Calculated properties

crystal & space group & case & expt. & theory & remark & result \\
\hline
C$_{20}$H$_{28}$Se$_4$ & P-1, no. 2 & - & - & LDA & doubtful: it includes the strain energy of another functional's geometry & formation energy 0.0 eV per atom \\
MgO$_6$Sc$_2$Sn & R3, no. 146 & - & - & GGA-PBEsol & - & volume 11 Å³ per atom \\
ordered Cs$_{0.5}$Rb$_{0.5}$O & C2, no. 5 & C2-type order, 62% pairs of dissimilar atoms & - & SevenNet-l3i5 (machine-learned potential) & - & volume 25 Å³ per atom \\
SiC & P21/m & at 2.5 GPa & SiC (4H, P63mc) at ambient pressure: band gap 3.28 eV & HSE06 & - & calculated band gap 0.0 eV \\
ordered Si$_{0.5}$Ge$_{0.5}$ & R3m, no. 160 & - & - & rSCAN & doubtful: it includes the strain energy of another functional's geometry & energy relative to the P4322 order 1.069 meV/atom \\
GeLuSi & Cmcm, no. 63 & in the unit cell of YGeSi & - & PBEsol+SOC & - & density of states within about 0.2 eV of the Fermi level 0.407 states/eV per atom \\
Cr$_5$CuSe$_8$ & F-43m, no. 216 & (001) biaxial strain, ε$_∥$ = +2.4%, ε$_⊥$ = 0 & - & HSE06 & - & net magnetic moment 1.1 μB per atom \\
O$_4$PtZr & I4$_1$md, no. 109 & - & - & GGA-PBEsol & - & elastic constant C13 204.2 GPa; elastic constant C33 366.1 GPa; elastic constant C44 81.58 GPa; Poisson's ratio (Hill average) 0.354; longitudinal speed of sound in a polycrystal 6.332 km/s; transverse speed of sound in a polycrystal 3.014 km/s \\